Task: estimate the evGW@r2SCAN result for MnCa2Se3 (space group Cmcm) (ferromagnetic (001) sheets with alternating magnetization).
Answer: theoretical bandgap energy 3.94 eV